{"formula": "Pca2₁ Hf0.25Zr0.75O2 with 6.25% Sr on cation sites, compensated by vacancies on 3.12% of O sites", "case": "relaxed lattice parameters and positions (zero stress), one Zr23Hf7Sr2O62 SQS, no configurational averaging", "xc": "r2SCAN+rVV10", "average effective coordination number of Sr": 6.2, "mean bond length at Sr sites [Å]": 2.456, "average effective coordination number of Zr": 6.5, "mean bond length at Zr sites [Å]": 2.139, "average effective coordination number of Hf": 6.6, "mean bond length at Hf sites [Å]": 2.125}
{"formula": "Pca2₁ Hf0.5Zr0.5O2 with 6.25% Sr on cation sites, compensated by vacancies on 3.12% of O sites", "case": "in-plane lattice fixed to the polar phase's (111) plane at -2% biaxial strain, most stable orientation of this phase, one Hf15Zr15Sr2O62 special quasirandom structure", "xc": "r2SCAN+rVV10", "average effective coordination number of Sr": 6.5, "mean bond length at Sr sites [Å]": 2.449, "average effective coordination number of Hf": 6.6, "mean bond length at Hf sites [Å]": 2.113, "average effective coordination number of Zr": 6.4, "mean bond length at Zr sites [Å]": 2.124}
{"formula": "Sr-doped m-HfO2 (space group P21/c), 3.12 cat.% Sr, with 1.56% compensating and 1.56% uncompensated vacancies on the O sites", "case": "relaxed lattice parameters and positions (zero stress), one Hf31SrO62 SQS, no configurational averaging", "xc": "r2SCAN+rVV10", "average effective coordination number of Sr": 5.1, "mean bond length at Sr sites [Å]": 2.445, "average effective coordination number of Hf": 6.5, "mean bond length at Hf sites [Å]": 2.123, "average effective coordination number of O": 3.4, "mean bond length at O sites [Å]": 2.125}